| Crystal | System | Functional | Remark | Result |
|---|---|---|---|---|
| unsupported ultrathin film of rutile-phase GeO2 (P42/mnm) consisting of 6 cation planes parallel to (100) | double-sided adsorption, 3 HF per side per (2×2) cell of 51 Å² | LDA on r²SCAN+rVV10 geometries | not checked against measurements | surface energy γ (mean of both faces, relative to the crystal and free HF at 0 K) -0.21 J m⁻²; ΔE vs. bulk rutile (P42/mnm) + free HF at 0 K -56.2 meV per cation; integral adsorption energy per HF, starting from the uncovered film (negative for exothermic uptake) -1.668 eV |
| c-CeO2(100) (fluorite, Fm-3m, free-standing slab, 6 cation layers) | lateral cell dimensions optimized, as-cut areas used, no adsorbates | r²SCAN+rVV10 | not checked against measurements | surface energy γ (mean of both faces) 1.77 J m⁻²; energy with respect to the fluorite-type bulk (Fm-3m) 542.3 meV per cation; absolute difference in E_vac between the top and bottom surfaces 0.00 eV |